Calculated properties

compound & case & method & remark & isotropic ²⁹Si hyperfine coupling a [MHz] & axial ²⁹Si hyperfine coupling b (A∥ = a + 2b) [MHz] \\
\hline
diamond cubic silicon & Si–Bi defect pair ($\mathrm{Si_{i}}$–$\mathrm{Bi_{Si}}$), charge 0, spin 1/2, about Cs symmetry, nucleus: Si with 4 Si at 2.29 to 2.45 Å and 1 Bi at 3.06 Å, part of the defect, 3.06 Å from the atom with the most spin & r2SCAN on HSE06 geometries & the isotropic part lacks core polarization & -20.6 & -8.03 \\
4H-silicon carbide & Os substitutional on Si, 4H polytype, charge +1, spin 1/2, on the quasi-cubic site of Si, about Cs symmetry, nucleus: Si with 4 C at 1.87 to 1.91 Å, 3.09 Å from the atom with the most spin, mean of 2 alike & HSE06 & the isotropic part lacks core polarization & -34.4 & -3.94 \\